Simulation summary

With DFT (PBE), we obtain for MgTiOsPt (No. 216) an E_form of -0.56 eV per atom.
With r2SCAN+U, we obtain for Li2V3O7 (R3) a magnetic moment of 0.25 μB/atom.
Calculations on LiNbO2 (No. 166) with hybrid DFT (HSE06) yield an E_g (HSE06) of 2.47 eV.
With DFT (r2SCAN), we obtain for LiIr (No. 194) a density of 12.47 g/cm³, an atomization energy per atom of 4.61 eV per atom and a total density of states (TDOS) at E_F of 0.54 per eV per atom.
With r2SCAN+rVV10, we obtain for LiCrVTe3 (No. 148) a density of 5.96 g/cm³, a formation energy with respect to competing phases of 11 meV/atom and an atomization energy per atom of 3.67 eV per atom.
With hybrid DFT (HSE06), we obtain for Na3NbO4 (C2/m) a magnetic moment of 0.00 μB/atom.
With hybrid DFT (HSE06), we obtain for YSc2Te2Br5 (No. 2) a calculated energy gap of 1.25 eV.
With DFT (r2SCAN), we obtain for K2Si4O9 (No. 176) a density of 3.08 g/cm³, a formation energy with respect to competing phases of -6 meV/atom and an atomization energy per atom of 5.93 eV per atom. Measurements on K2Si4O9 (phase not stated) find a density of 2.335 g/cm³.
With DFT (r2SCAN), we obtain for Os3As2P4 (Pnnm) a V/N of 15.5 Å^3/atom.
With DFT (r2SCAN), we obtain for Ca3IrPd2In3 (No. 189) (no spin) a V/N of 22.3 Å^3/atom.
With DFT (r2SCAN), we obtain for Y2Pt2Cu15 (No. 12) a magnetic moment of 0.00 μB/atom.
With DFT (PBE), we obtain for ScZrGa2 (I41md) a V/N of 19.7 Å^3/atom.